Relaxed structures from a DFT study of C on Si's site near the interface of SiO2 on the polar faces of 4H-SiC (model 3)

They can include metastable forms and reference structures, such as a clean host or a free molecule. Learned potentials proposed many of the starting structures, and made any amorphous part.

A periodic cell (C92H8O62Si118, charge +1, net moment 1 μB), relaxed in r2SCAN:
280
Lattice="11.0972 0 0 -0.4268 11.089 0 -0.2774 0.1456 26.3739" pbc="T T T"
C 4.122 4.509 0.604
C 3.268 7.497 0.578
C 0.034 0.065 0.747
C 8.029 0.801 0.669
C 5.027 1.54 0.697
C 10.126 3.025 0.73
C 7.134 3.777 0.676
C 1.151 5.233 0.742
C 5.503 9.658 0.67
C 1.955 2.197 0.751
C 9.294 5.98 0.789
C 6.31 6.721 0.758
C 0.329 8.185 0.788
C 8.506 8.991 0.816
C 2.411 10.424 0.839
Si 3.713 2.766 1.229
Si 9.769 1.275 1.269
Si 6.736 2.04 1.304
Si 0.723 3.511 1.332
Si 8.846 4.256 1.318
Si 5.848 4.993 1.299
Si 2.863 5.753 1.256
Si 8.026 7.215 1.341
Si 5.007 7.954 1.289
Si 4.186 10.898 1.275
Si -0.108 6.468 1.361
Si 2.026 8.67 1.364
Si 10.224 9.457 1.399
Si 7.17 10.196 1.359
Si 1.621 0.557 1.616
C 9.728 1.289 3.201
C 6.725 2.035 3.2
C 3.721 2.775 3.166
C 0.745 3.512 3.231
C 8.853 4.25 3.22
C 5.858 4.992 3.195
C 2.883 5.743 3.175
C 8.016 7.225 3.233
C 5.009 7.954 3.193
C 7.165 10.175 3.237
C 4.167 10.903 3.197
C -0.099 6.47 3.251
C 2.038 8.679 3.257
C 10.173 9.435 3.282
C 1.612 0.558 3.41
Si 6.3 0.31 3.842
Si 8.438 2.521 3.834
Si 5.435 3.268 3.817
Si 2.457 4.015 3.823
Si 7.572 5.485 3.839
Si 4.583 6.228 3.822
Si 6.725 8.444 3.84
Si 3.343 1.063 3.881
Si 0.309 1.808 3.904
Si 10.563 4.748 3.86
Si 1.608 6.956 3.862
Si 9.727 7.705 3.879
Si 3.742 9.183 3.851
Si 0.764 9.9 3.935
Si 8.879 10.664 3.867
C 6.303 0.306 5.742
C 8.436 2.522 5.741
C 5.44 3.268 5.728
C 2.462 4.016 5.738
C 7.571 5.483 5.748
C 4.589 6.231 5.727
C 6.73 8.44 5.739
C 3.329 1.062 5.778
C 0.321 1.804 5.793
C 10.571 4.75 5.765
C 1.611 6.964 5.762
C 9.726 7.699 5.782
C 3.742 9.188 5.752
C 0.758 9.917 5.812
C 8.872 10.659 5.767
Si 6.724 2.032 6.349
Si 1.609 0.566 6.399
Si 9.714 1.296 6.384
Si 3.74 2.791 6.374
Si 0.759 3.53 6.391
Si 8.86 4.252 6.362
Si 5.854 4.994 6.358
Si 2.89 5.739 6.36
Si -0.085 6.468 6.399
Si 8.011 7.208 6.371
Si 5.024 7.952 6.355
Si 2.038 8.688 6.392
Si 10.146 9.425 6.411
Si 7.161 10.161 6.367
Si 4.173 10.909 6.378
C 6.72 2.029 8.239
C 5.028 7.952 8.244
C 1.602 0.564 8.3
C 9.72 1.291 8.268
C 3.727 2.796 8.275
C 0.77 3.531 8.3
C 8.866 4.255 8.253
C 5.84 4.994 8.27
C 2.889 5.757 8.259
C -0.067 6.469 8.316
C 8.023 7.205 8.264
C 2.03 8.697 8.281
C 10.149 9.424 8.309
C 7.165 10.153 8.262
C 4.164 10.909 8.268
Si 7.143 3.761 8.843
Si 10.988 0.062 8.934
Si 8.011 0.794 8.869
Si 5.003 1.555 8.872
Si 2.036 2.282 8.923
Si 10.147 3.015 8.879
Si 4.106 4.524 8.917
Si 1.235 5.247 8.94
Si 9.313 5.98 8.892
Si 6.311 6.723 8.87
Si 3.319 7.478 8.878
Si 0.337 8.202 8.948
Si 8.447 8.921 8.924
Si 5.452 9.675 8.877
Si 2.457 10.416 8.908
C 8.004 0.783 10.749
C 7.114 3.769 10.709
C 3.352 7.631 10.737
C 4.985 1.568 10.762
C 2.033 2.276 10.839
C 10.147 3.01 10.764
C 9.366 5.97 10.781
C 6.324 6.717 10.752
C 8.457 8.901 10.843
C 5.453 9.678 10.767
C 2.451 10.427 10.807
C 10.977 0.06 10.854
C 3.952 4.61 10.881
C 1.399 5.26 10.917
C 0.344 8.202 10.874
Si 6.715 2.028 11.303
Si 8.858 4.251 11.32
Si 5.823 5.011 11.333
Si 9.668 1.292 11.449
Si 0.742 3.481 11.442
Si 8.047 7.151 11.448
Si 5.048 7.937 11.39
Si 7.163 10.143 11.401
Si 4.165 10.903 11.395
Si 1.591 0.55 11.456
Si 3.726 2.764 11.501
Si -0.032 6.471 11.504
Si 2.04 8.718 11.49
Si 10.146 9.428 11.53
C 2.767 5.318 11.586
C 6.707 1.982 13.114
C 8.888 4.237 13.135
C 5.862 4.969 13.134
C 2.854 5.618 13.129
C 1.6 0.579 13.34
C 0.692 3.496 13.302
C 5.014 7.862 13.254
C 7.132 10.09 13.276
C 4.186 10.872 13.274
C 9.605 1.285 13.384
C 3.79 2.763 13.449
C -0.07 6.464 13.41
C 8.031 7.096 13.372
C 2.076 8.712 13.407
C 10.154 9.447 13.496
Si 6.318 0.314 13.792
Si 4.598 6.104 13.78
Si 3.36 1.003 13.928
Si 0.228 1.775 13.881
Si 8.272 2.642 13.882
Si 5.648 3.288 13.912
Si 10.485 4.732 13.901
Si 7.535 5.256 13.898
Si 1.664 6.96 13.938
Si 6.729 8.325 13.852
Si 2.377 3.864 14.013
Si 9.711 7.673 14.04
Si 3.845 9.146 13.956
Si 8.767 10.637 14.023
Si 0.806 9.978 14.086
C 7.153 3.723 15.127
O 6.44 0.52 15.407
O 4.625 5.85 15.401
O 3.439 0.847 15.545
O 0.106 1.9 15.492
O 10.123 4.735 15.514
H 9.697 7.633 15.521
O 6.666 8.177 15.471
O 2.084 3.662 15.647
O 1.974 7.083 15.553
O 4.209 9.138 15.581
O 1.04 10.234 15.727
O 8.441 10.622 15.652
H 7.16 3.712 16.212
Si 1.062 2.679 16.537
Si 5.507 8.684 16.489
Si 7.09 11.043 16.478
Si 2.425 0.169 16.61
Si 4.603 5.95 17.02
Si 10.489 4.899 17.084
Si 1.865 6.746 17.15
O 1.745 1.466 17.338
O 0.461 6.05 17.267
O 6.271 9.877 17.281
O 5.116 7.439 17.44
O 7.907 1.134 17.483
O 0.121 3.523 17.539
O 3.087 5.766 17.517
O 5.448 4.777 17.713
O 2.766 10.538 17.814
O 9.32 5.441 18.059
O 1.844 7.853 18.328
O 7.022 3.155 18.949
Si 7.595 1.645 18.965
Si 5.71 4.077 19.154
O 10.55 7.614 19.395
Si 2.611 10.52 19.431
Si 9.65 6.25 19.461
O 4.466 3.159 19.632
O 6.525 0.668 19.703
Si 0.952 8.196 19.665
O 8.99 1.617 19.785
O 1.181 9.807 19.795
O 3.855 9.596 19.921
O 8.212 6.681 20.029
O 3.079 0.921 20.073
O 5.992 5.234 20.241
O 10.461 5.161 20.363
O 5.915 7.876 20.492
Si 3.853 2.169 20.774
Si 6.785 6.541 20.764
Si 4.806 8.921 21.045
O 1.43 7.596 21.103
Si 6.284 0.593 21.32
Si 9.055 1.694 21.394
O 5.033 1.539 21.69
O 2.919 3.031 21.764
O 9.413 3.192 21.833
Si 10.369 4.489 21.832
O 5.593 10.15 21.769
O 10.133 0.665 22.004
O 7.61 1.233 21.993
O 3.858 8.095 22.048
O 2.809 5.674 22.093
O 7.088 6.328 22.346
Si 2.499 7.256 22.275
O 0.698 4.129 22.47
Si 2.302 4.237 22.637
O 9.647 5.572 22.766
O 8.734 9.649 23.255
Si 8.249 5.99 23.413
Si 9.502 11.065 23.445
O 2.024 7.599 23.828
O -0.126 11.025 24.115
O 2.714 4.182 24.219
O 8.645 7.282 24.279
Si 8.051 8.747 24.414
O 9.034 0.841 24.47
O 7.786 4.912 24.499
O 6.444 8.629 24.521
O 5.288 4.15 24.609
O 7.141 2.439 24.664
O 3.952 9.127 24.679
O 5.959 11.116 24.663
O 4.076 6.416 24.756
Si 3.163 7.742 25.032
Si 3.921 4.833 25.107
Si 7.594 1.002 25.187
Si 6.765 3.888 25.194
Si 5.379 9.688 25.185
Si 0.821 0.404 25.561
O 1.36 1.979 25.705
O 8.545 9.43 25.789
O 1.745 10.56 25.789
H 4.757 1.67 25.971
H 9.881 3.197 26.005
H 0.818 5.371 26.016
H 6.055 6.864 26.036
H 9.048 6.14 26.073
H 0.048 8.341 26.064

A periodic cell (C92H8O62Si118, charge +1, net moment 1 μB), relaxed in r2SCAN:
280
Lattice="11.0972 0 0 -0.4268 11.089 0 -0.2774 0.1456 26.3739" pbc="T T T"
C 4.123 4.506 0.598
C 3.27 7.496 0.577
C 0.033 0.057 0.744
C 8.029 0.794 0.666
C 5.028 1.534 0.691
C 1.96 2.181 0.737
C 10.128 3.016 0.724
C 7.135 3.771 0.669
C 1.154 5.223 0.736
C 5.505 9.654 0.669
C 9.295 5.973 0.783
C 6.31 6.716 0.753
C 0.33 8.179 0.782
C 8.506 8.985 0.81
C 2.414 10.426 0.828
Si 3.718 2.765 1.228
Si 9.762 1.269 1.272
Si 6.737 2.037 1.302
Si 0.717 3.507 1.335
Si 8.844 4.25 1.315
Si 5.849 4.989 1.297
Si 2.865 5.749 1.257
Si 8.024 7.21 1.339
Si 5.008 7.95 1.291
Si 4.191 10.894 1.279
Si -0.11 6.461 1.36
Si 2.023 8.662 1.368
Si 10.22 9.449 1.403
Si 7.169 10.19 1.362
Si 1.609 0.547 1.623
C 9.729 1.279 3.198
C 6.726 2.026 3.194
C 3.721 2.766 3.158
C 0.747 3.501 3.224
C 8.855 4.241 3.212
C 5.859 4.985 3.188
C 2.884 5.737 3.171
C -0.098 6.463 3.244
C 8.016 7.22 3.228
C 5.008 7.947 3.191
C 7.165 10.166 3.236
C 4.168 10.894 3.196
C 2.039 8.674 3.253
C 10.176 9.429 3.281
C 1.613 0.548 3.41
Si 6.3 0.303 3.845
Si 8.437 2.514 3.835
Si 5.436 3.262 3.816
Si 2.459 4.007 3.824
Si 7.573 5.479 3.837
Si 4.584 6.222 3.825
Si 6.72 8.436 3.848
Si 3.345 1.055 3.885
Si 0.307 1.799 3.91
Si 10.562 4.742 3.86
Si 1.609 6.95 3.866
Si 9.724 7.699 3.88
Si 3.743 9.174 3.859
Si 0.765 9.889 3.948
Si 8.876 10.656 3.873
C 6.303 0.297 5.739
C 8.438 2.515 5.734
C 5.443 3.26 5.718
C 2.463 4.004 5.727
C 7.576 5.478 5.736
C 4.589 6.221 5.722
C 6.722 8.429 5.746
C 3.331 1.052 5.774
C 0.323 1.793 5.791
C 10.574 4.742 5.755
C 1.613 6.956 5.757
C 9.724 7.695 5.773
C 3.742 9.177 5.757
C 0.765 9.902 5.822
C 8.871 10.649 5.767
Si 1.615 0.556 6.411
Si 9.715 1.287 6.389
Si 6.725 2.024 6.351
Si 3.744 2.782 6.377
Si 0.763 3.522 6.395
Si 8.864 4.245 6.361
Si 5.862 4.987 6.356
Si 2.891 5.724 6.362
Si -0.087 6.465 6.397
Si 8.011 7.201 6.374
Si 5.013 7.936 6.379
Si 2.048 8.668 6.418
Si 10.147 9.416 6.419
Si 7.157 10.15 6.376
Si 4.174 10.898 6.386
C 6.721 2.022 8.232
C 8.87 4.251 8.241
C 5.853 4.99 8.247
C 2.886 5.728 8.237
C 1.609 0.554 8.303
C 9.719 1.284 8.265
C 3.734 2.788 8.264
C 0.769 3.525 8.289
C -0.075 6.472 8.292
C 8.021 7.203 8.258
C 5.005 7.929 8.273
C 2.044 8.667 8.312
C 10.148 9.421 8.308
C 7.157 10.142 8.265
C 4.165 10.898 8.267
Si 7.15 3.757 8.84
Si 10.993 0.059 8.941
Si 8.009 0.785 8.872
Si 5.004 1.546 8.877
Si 2.045 2.282 8.928
Si 10.152 3.011 8.882
Si 4.129 4.517 8.915
Si 1.223 5.252 8.94
Si 9.314 5.978 8.889
Si 6.315 6.713 8.878
Si 3.303 7.404 8.947
Si 8.447 8.916 8.93
Si 5.441 9.655 8.891
Si 2.464 10.396 8.923
Si 0.334 8.196 8.957
C 7.999 0.775 10.746
C 7.129 3.768 10.7
C -0.114 0.068 10.85
C 4.981 1.569 10.757
C 2.045 2.279 10.83
C 10.163 3.019 10.757
C 4.007 4.626 10.838
C 9.359 5.978 10.771
C 6.335 6.72 10.752
C 8.458 8.907 10.841
C 5.417 9.635 10.773
C 2.463 10.379 10.812
C 1.371 5.298 10.869
C 3.257 7.248 10.884
C 0.335 8.214 10.873
Si 6.712 2.033 11.297
Si 8.868 4.256 11.315
Si 5.829 5.015 11.316
Si 9.672 1.306 11.445
Si 0.779 3.546 11.417
C 2.869 5.709 11.435
Si 8.045 7.159 11.448
Si 5 7.88 11.401
Si 7.143 10.131 11.401
Si 4.164 10.904 11.398
Si 1.609 0.55 11.451
Si 3.735 2.832 11.475
Si -0.029 6.477 11.48
Si 2.054 8.655 11.501
Si 10.15 9.442 11.532
C 6.715 2.001 13.106
C 8.899 4.256 13.129
C 5.863 4.994 13.125
C 2.872 5.697 13.177
C 1.611 0.598 13.329
C 0.708 3.527 13.28
C 5.028 7.884 13.265
C 7.139 10.108 13.273
C 4.193 10.893 13.273
C 9.617 1.306 13.374
C 3.796 2.796 13.433
C -0.052 6.488 13.395
C 8.04 7.113 13.369
C 2.082 8.736 13.418
C 10.162 9.467 13.49
Si 6.322 0.336 13.788
Si 4.599 6.137 13.8
Si 3.367 1.04 13.914
Si 0.248 1.811 13.857
Si 8.278 2.665 13.877
Si 5.645 3.313 13.897
Si 10.505 4.759 13.886
Si 7.537 5.274 13.89
Si 6.739 8.346 13.852
Si 2.398 3.95 13.969
Si 1.686 6.989 13.961
Si 9.726 7.689 14.031
Si 3.853 9.169 13.962
Si 8.777 10.661 14.015
Si 0.816 10.006 14.081
C 7.156 3.744 15.117
O 6.449 0.543 15.403
O 4.672 5.88 15.422
O 3.453 0.867 15.533
O 0.129 1.928 15.469
O 10.147 4.782 15.503
H 9.712 7.652 15.513
O 6.684 8.204 15.473
O 2.091 3.718 15.617
O 1.945 7.132 15.587
O 4.224 9.16 15.588
O 8.452 10.65 15.645
O 1.038 10.271 15.723
H 7.16 3.736 16.203
Si 1.085 2.724 16.503
Si 5.524 8.71 16.49
Si 7.102 11.068 16.47
Si 2.429 0.206 16.598
Si 4.625 5.985 17.034
Si 10.5 4.92 17.076
Si 1.871 6.769 17.172
O 1.77 1.517 17.319
O 0.478 6.054 17.325
O 6.288 9.906 17.281
O 7.916 1.162 17.477
O 0.123 3.537 17.516
O 3.108 5.804 17.529
O 5.141 7.474 17.457
O 5.466 4.81 17.734
O 2.749 10.564 17.812
O 9.319 5.459 18.046
O 1.849 7.874 18.356
Si 7.602 1.662 18.96
O 7.03 3.171 18.966
Si 5.716 4.093 19.164
Si 9.646 6.263 19.449
O 10.539 7.634 19.407
Si 2.603 10.535 19.426
O 4.47 3.17 19.63
O 6.535 0.681 19.699
Si 0.942 8.214 19.676
O 8.997 1.627 19.784
O 1.177 9.825 19.813
O 3.853 9.613 19.915
O 8.207 6.686 20.028
O 3.078 0.933 20.079
O 5.989 5.236 20.271
O 10.452 5.17 20.355
O 5.907 7.882 20.499
Si 3.858 2.18 20.769
Si 6.783 6.551 20.767
Si 4.8 8.936 21.038
O 1.41 7.61 21.12
Si 6.288 0.604 21.312
Si 9.059 1.701 21.391
O 5.04 1.553 21.686
O 2.928 3.044 21.763
O 9.422 3.196 21.84
Si 10.37 4.499 21.822
O 5.592 10.162 21.765
O 10.136 0.668 22.004
O 7.617 1.236 21.994
O 3.846 8.12 22.049
O 2.817 5.691 22.095
Si 2.494 7.271 22.273
O 7.092 6.351 22.353
O 0.702 4.146 22.461
Si 2.305 4.252 22.626
O 9.651 5.579 22.765
O 8.732 9.645 23.254
Si 8.254 5.994 23.41
Si 9.499 11.062 23.437
O 2.024 7.601 23.835
O -0.128 11.014 24.114
O 2.711 4.191 24.214
O 8.649 7.278 24.293
Si 8.051 8.742 24.413
O 9.041 0.835 24.474
O 7.789 4.908 24.491
O 6.444 8.624 24.524
O 5.288 4.146 24.604
O 7.143 2.434 24.662
O 3.951 9.13 24.684
O 5.962 11.111 24.663
O 4.085 6.417 24.758
Si 3.167 7.74 25.028
Si 3.923 4.832 25.098
Si 7.596 0.997 25.182
Si 6.767 3.886 25.185
Si 5.38 9.685 25.182
Si 0.808 0.393 25.558
O 1.372 1.967 25.709
O 8.544 9.43 25.788
O 1.755 10.579 25.792
H 4.759 1.66 25.965
H 9.883 3.185 25.999
H 0.823 5.359 26.01
H 6.055 6.862 26.031
H 9.047 6.136 26.067
H 0.048 8.336 26.058

A periodic cell (C92H8O62Si118, charge +2), relaxed in r2SCAN:
280
Lattice="11.0972 0 0 -0.4268 11.089 0 -0.2774 0.1456 26.3739" pbc="T T T"
C 4.123 4.507 0.596
C 3.272 7.498 0.573
C 0.034 0.056 0.74
C 8.029 0.794 0.663
C 5.029 1.535 0.687
C 1.964 2.175 0.727
C 10.13 3.015 0.719
C 7.134 3.771 0.666
C 1.157 5.222 0.732
C 6.31 6.717 0.749
C 5.507 9.655 0.666
C 9.296 5.973 0.779
C 0.331 8.178 0.777
C 8.507 8.985 0.802
C 2.417 10.43 0.819
Si 3.721 2.77 1.225
Si 9.758 1.269 1.269
Si 6.738 2.038 1.298
Si 0.714 3.51 1.333
Si 8.841 4.251 1.31
Si 5.849 4.99 1.293
Si 2.866 5.752 1.255
Si 8.023 7.21 1.334
Si 5.009 7.952 1.287
Si 4.195 10.896 1.277
Si -0.112 6.461 1.357
Si 2.022 8.66 1.365
Si 10.218 9.448 1.4
Si 7.169 10.192 1.357
Si 1.602 0.547 1.624
C 9.731 1.279 3.196
C 6.727 2.026 3.191
C 3.722 2.766 3.155
C 0.75 3.5 3.22
C 8.857 4.24 3.208
C 5.86 4.985 3.186
C 2.885 5.738 3.169
C -0.096 6.463 3.241
C 8.017 7.219 3.224
C 5.01 7.947 3.189
C 2.041 8.676 3.25
C 7.167 10.165 3.233
C 4.17 10.895 3.194
C 10.178 9.428 3.278
C 1.614 0.547 3.409
Si 6.301 0.303 3.843
Si 8.436 2.515 3.833
Si 5.437 3.263 3.814
Si 2.461 4.009 3.822
Si 7.573 5.48 3.835
Si 4.586 6.223 3.823
Si 6.721 8.437 3.846
Si 3.346 1.056 3.883
Si 0.306 1.8 3.909
Si 10.562 4.743 3.857
Si 1.61 6.95 3.864
Si 9.723 7.699 3.878
Si 3.745 9.175 3.856
Si 0.765 9.889 3.948
Si 8.876 10.656 3.872
C 6.305 0.295 5.737
C 8.44 2.514 5.732
C 5.444 3.259 5.716
C 2.465 4.003 5.725
C 7.578 5.477 5.734
C 4.591 6.22 5.72
C 6.724 8.428 5.745
C 3.333 1.052 5.772
C 0.325 1.793 5.79
C 10.576 4.742 5.752
C 1.614 6.956 5.755
C 9.725 7.695 5.771
C 3.743 9.175 5.755
C 0.767 9.902 5.822
C 8.873 10.648 5.766
Si 6.727 2.022 6.349
Si 1.617 0.555 6.411
Si 9.717 1.286 6.388
Si 3.746 2.78 6.375
Si 0.765 3.521 6.394
Si 8.867 4.244 6.359
Si 5.865 4.985 6.354
Si 2.894 5.723 6.36
Si -0.084 6.464 6.396
Si 8.013 7.2 6.373
Si 5.015 7.934 6.378
Si 2.051 8.666 6.418
Si 10.15 9.415 6.419
Si 7.159 10.149 6.375
Si 4.176 10.896 6.384
C 6.723 2.022 8.23
C 8.872 4.251 8.24
C 5.854 4.99 8.246
C 2.887 5.728 8.236
C 1.61 0.554 8.303
C 9.72 1.284 8.265
C 3.735 2.788 8.262
C 0.77 3.525 8.289
C -0.074 6.471 8.291
C 8.022 7.202 8.258
C 5.006 7.929 8.272
C 2.045 8.667 8.312
C 10.149 9.421 8.309
C 7.158 10.14 8.265
C 4.166 10.897 8.265
Si 7.152 3.755 8.839
Si 10.995 0.058 8.943
Si 8.011 0.783 8.873
Si 5.006 1.544 8.876
Si 2.047 2.281 8.93
Si 10.155 3.009 8.883
Si 4.131 4.515 8.914
Si 1.226 5.251 8.941
Si 9.316 5.977 8.89
Si 6.317 6.712 8.878
Si 3.305 7.402 8.948
Si 8.45 8.915 8.932
Si 5.442 9.652 8.892
Si 2.466 10.396 8.924
Si 0.337 8.195 8.959
C 8 0.774 10.746
C 7.13 3.768 10.698
C 4.981 1.569 10.755
C 2.046 2.28 10.829
C 10.164 3.019 10.757
C 4.008 4.626 10.836
C 9.36 5.978 10.772
C 6.335 6.72 10.752
C 8.459 8.907 10.843
C 5.417 9.634 10.773
C 2.463 10.38 10.811
C -0.113 0.068 10.851
C 1.373 5.298 10.87
C 3.256 7.248 10.884
C 0.336 8.214 10.873
Si 6.71 2.035 11.3
Si 8.866 4.258 11.317
Si 5.828 5.017 11.317
Si 0.777 3.547 11.421
C 2.866 5.714 11.442
Si 4.998 7.882 11.406
Si 7.141 10.132 11.405
Si 4.163 10.907 11.4
Si 1.608 0.553 11.455
Si 9.671 1.307 11.451
Si 3.735 2.833 11.478
Si -0.031 6.479 11.488
Si 8.043 7.16 11.453
Si 2.054 8.66 11.505
Si 10.148 9.443 11.538
C 6.716 2 13.107
C 8.899 4.254 13.128
C 5.863 4.993 13.124
C 2.873 5.697 13.171
C 1.611 0.6 13.331
C 0.708 3.527 13.281
C 5.028 7.882 13.266
C 7.139 10.105 13.274
C 4.194 10.893 13.272
C 9.618 1.305 13.378
C 3.798 2.796 13.431
C -0.05 6.487 13.401
C 8.042 7.11 13.371
C 2.083 8.739 13.416
C 10.163 9.466 13.492
Si 6.321 0.336 13.794
Si 4.598 6.137 13.808
Si 3.366 1.041 13.919
Si 0.247 1.814 13.867
Si 8.274 2.668 13.885
Si 5.644 3.314 13.902
Si 10.502 4.758 13.895
Si 7.535 5.274 13.897
Si 6.737 8.345 13.86
Si 2.398 3.952 13.972
Si 1.69 6.994 13.968
Si 9.725 7.69 14.041
Si 3.853 9.171 13.967
Si 8.775 10.661 14.025
Si 0.816 10.009 14.089
C 7.152 3.746 15.121
O 6.451 0.543 15.405
O 4.671 5.869 15.424
O 3.455 0.866 15.534
O 0.131 1.938 15.476
O 10.128 4.767 15.504
H 9.704 7.654 15.521
O 6.68 8.197 15.477
O 2.097 3.721 15.614
O 1.974 7.147 15.583
O 4.227 9.166 15.587
O 8.45 10.647 15.65
O 1.04 10.275 15.725
H 7.155 3.739 16.206
Si 1.092 2.732 16.51
Si 5.521 8.706 16.498
Si 7.099 11.068 16.48
Si 2.432 0.208 16.605
Si 4.615 5.976 17.04
Si 10.498 4.928 17.076
Si 1.869 6.775 17.169
O 1.776 1.523 17.32
O 0.459 6.087 17.27
O 6.285 9.902 17.284
O 7.91 1.165 17.479
O 0.143 3.559 17.52
O 3.094 5.793 17.522
O 5.125 7.469 17.455
O 5.458 4.806 17.74
O 2.75 10.563 17.815
O 9.321 5.456 18.052
O 1.85 7.867 18.361
Si 7.597 1.662 18.965
O 7.024 3.17 18.97
Si 5.71 4.091 19.173
O 10.539 7.63 19.404
Si 2.599 10.535 19.432
Si 9.642 6.263 19.455
O 4.463 3.17 19.638
O 6.533 0.676 19.701
Si 0.938 8.214 19.678
O 8.994 1.626 19.783
O 1.171 9.825 19.809
O 3.846 9.61 19.919
O 8.201 6.688 20.024
O 3.075 0.933 20.083
O 5.986 5.237 20.276
O 10.447 5.173 20.363
O 5.901 7.883 20.492
Si 3.856 2.177 20.776
Si 6.779 6.555 20.765
Si 4.795 8.933 21.039
O 1.405 7.613 21.122
Si 6.287 0.598 21.315
Si 9.056 1.7 21.389
O 5.042 1.55 21.69
O 2.927 3.036 21.776
O 9.409 3.196 21.841
Si 10.363 4.494 21.826
O 5.587 10.157 21.77
O 10.142 0.674 22.002
O 7.619 1.222 21.998
O 2.807 5.686 22.096
O 3.846 8.112 22.052
Si 2.49 7.267 22.27
O 7.093 6.367 22.352
O 0.694 4.134 22.464
Si 2.296 4.246 22.627
O 9.647 5.57 22.777
O 8.733 9.646 23.248
Si 8.25 6.001 23.408
Si 9.502 11.061 23.427
O 2.025 7.596 23.837
O -0.123 11.007 24.11
O 2.698 4.195 24.22
O 8.656 7.282 24.294
Si 8.055 8.744 24.406
O 9.051 0.828 24.479
O 7.766 4.932 24.499
O 6.449 8.628 24.526
O 5.276 4.121 24.608
O 7.166 2.442 24.658
O 3.951 9.131 24.684
O 5.96 11.12 24.663
O 4.095 6.414 24.76
Si 3.173 7.737 25.018
Si 3.919 4.829 25.091
Si 7.603 1 25.174
Si 6.763 3.887 25.178
Si 5.382 9.689 25.174
Si 0.803 0.39 25.551
O 1.382 1.963 25.712
O 8.55 9.43 25.786
O 1.764 10.592 25.793
H 4.76 1.661 25.961
H 9.885 3.184 25.994
H 0.826 5.358 26.006
H 6.055 6.862 26.027
H 9.048 6.138 26.063
H 0.047 8.335 26.053
